{"compound": "Ge3STe2", "space_group": "Cm, no. 8", "method": "GGA-PBE", "remark": "doubtful: it includes the strain energy of another functional's geometry", "formation energy [eV per atom]": -0.1}